CoFe4Zr5 (#123) / PBEsol / average volume per atom: 15.3 Å3/atom